[MACE-MPA-0 (machine-learned potential)] Pb2TeS (space group P4/mmm), I substituting for Te, 1 in 8: substitution energy = 0.19 eV
[rev-vdW-DF2] TiCrCl6 (space group C2), sheet, 1 layer: magnetization M = 0.50 μ_B/atom
[PBEsol] SnSiGe2 (space group I212121, orthorhombic): formation enthalpy = 0.06 eV atom⁻¹
[r2SCAN] L12 Ag3In, neutral indium vacancy, 32-atom host supercell, Ag-rich regime (remark: doubtful): ΔE_f = 0.62 eV
[PBEsol] germanium (space group P-3m1, trigonal), substitutional indium atom, 1/36 substitution: substitution energy = 0.57 eV
[PBE] LiCa2Mg (space group Fm-3m, cubic), (110) facet, 5.6 Å slab: mean distance to the closest neighbouring atom = 3.263 Å, z_max − z_min of the slab's atomic positions = 2.719 Å, shortest interatomic distance = 3.255 Å
[r2SCAN] IrCo3 (space group P-6m2, hexagonal): electronic DOS in a window of about ±0.4 eV centered on the Fermi energy = 0.832 states/eV per atom, spin polarization ratio near the Fermi energy = -47.19 %, maximum spin magnetic moment on a single atom = 1.991 μ_B
[PBEsol] HfSnSe2S2 (space group P1, triclinic): mixing enthalpy with respect to Pc HfSnS4 and Pc HfSnSe4 = 14.44 meV per atom
[PBEsol] thallium bismuth ditelluride, (11-20) surface slab, ~11 Å thick, outermost Bi replaced by Sb: ionisation energy = 4.40 eV
[PBE] Zn2Cd2SSeTe2 (space group Pmm2, orthorhombic): arithmetic mean of the Voigt and Reuss shear moduli = 18.54 GPa, Young's modulus (Voigt–Reuss–Hill average) = 48.98 GPa, highest Γ-point phonon frequency of the simulation cell = 254.2 1/cm, mixing enthalpy with respect to Pmm2 Cd4SSeTe2 and Pmm2 Zn4SSeTe2 = 12.65 meV per atom, Poisson's ratio (Voigt–Reuss–Hill average) = 0.321, polycrystalline P-wave velocity = 3.663 km/s
[PBE+D3(BJ)] AlB2N3 (space group I-4m2, tetragonal), silicon-for-aluminum substitution, 1/5 substitution (remark: doubtful: it includes the strain energy of another functional's geometry): substitution energy = 2.25 eV
[PBE+D3(BJ)] SbSI (space group Pnma), Te substituting for I, 1 in 8: cell parameter a = 8.432 Å, b = 4.055 Å, cell length c = 10.00 Å, average of the 2 shortest interatomic distances from the doping site = 3.007 Å, lattice volume change on a per-atom basis = -1.081 %
[LDA] InGaAlAs3, (11-20) surface slab, thickness: approx. 8 Å, indexing: ordered cell, substitution: P for outermost As: ionisation energy = 5.35 eV
[PBE] PdAu (space group R-3m): Fermi-surface average of v_F = 5.155 10⁵ m/s
[PBE] TaNbAsP (space group Imm2, orthorhombic), (100) facet, 10.0 Å slab (remark: doubtful: it includes the strain energy of another functional's geometry): specific surface energy = 2.41 J/m²
[LDA] Ag2In (space group R3m, rhombohedral), (11-20) facet, 6.1 Å slab (remark: doubtful): electronic DOS in a window of about ±0.2 eV centered on the Fermi energy = 0.410 states/eV per atom
[rev-vdW-DF2] TiMoSi2, (100) film, about 8 Å thick (on the ordered crystal's own axes): theoretical E_gap = 0.00 eV
[PBEsol] Hg2Al3InSe8 (space group C2, monoclinic): cell parameter a = 8.108 Å, b = 11.04 Å, cell length c = 8.113 Å
[PET-OMAD-S (machine-learned potential)] RbKH2 (space group R-3m, rhombohedral): elastic stiffness c44 = 8.85 GPa, Poisson's ratio (Voigt–Reuss–Hill average) = 0.204, polycrystalline P-wave velocity = 3.267 km/s, transverse acoustic velocity v_T in polycrystalline form = 1.992 km/s, Debye temperature from elastic constants = 226.6 K
[optB86b-vdW] layered LiCoO2 (space group R-3m), (11-20) surface, 8.4 Å film (remark: doubtful: it includes the strain energy of another functional's geometry): specific surface energy = 2.52 J/m²
[PBE+D3(BJ)] W3MoS8 (space group Imm2, orthorhombic), neutral tungsten vacancy (site 1 of 2), 24-atom supercell: average displacement of first-nearest-neighbor atoms away from the defect site = -0.011 Å, maximum change in position of a host atom = 0.423 Å
[PBEsol] Rb4PCl (space group Pmn21, orthorhombic), (100) facet, 8.0 Å slab: electron affinity χ = 1.90 eV
[r2SCAN] WMoO6 (space group P4mm, tetragonal), niobium-for-molybdenum substitution, 1/4 substitution: substitution energy = -0.89 eV
[PBE] HgZnS2 (space group P3m1), (11-20) surface, 8.0 Å film: electron affinity χ = 4.45 eV
[PBEsol] Rh3Al (space group P63/mmc, hexagonal), (0001) facet, 6.5 Å slab: specific surface energy = 2.15 J/m²
[SCAN] Cd4Se3Te (space group Cm, monoclinic): mean atomic volume = 30.0 Å3/atom
[PBE] AgAs2 (space group Pnnm), (001) surface, 4.5 Å film: work function φ = 4.14 eV
[LAK] Cs2PtC2 (space group P-3m1, trigonal), (11-20) facet, 5.8 Å slab: electron affinity χ = 0.41 eV
[PBE] rhodium monosilicide (space group P21/c, monoclinic), (010) facet, 4.6 Å slab: electronic DOS in a window of about ±0.2 eV centered on the Fermi energy = 0.444 states/eV per atom
[rSCAN] Fe2AlO4 spinel: electronic DOS in a window of about ±0.4 eV centered on the Fermi energy = 0.348 states/eV per atom, spin polarization ratio near the Fermi energy = -100 %, maximum spin magnetic moment on a single atom = 3.917 μ_B
[PBEsol] TiTaAl6 (space group C2/m, monoclinic), (010) facet, 7.6 Å slab: mean distance to the closest neighbouring atom = 2.685 Å, z_max − z_min of the slab's atomic positions = 5.830 Å, shortest interatomic distance = 2.656 Å
[PBE] LTO lanthanum copper oxide, neutral lanthanum vacancy, 28-atom supercell: electronic DOS in a window of about ±0.4 eV centered on the Fermi energy = 0.320 states/eV per atom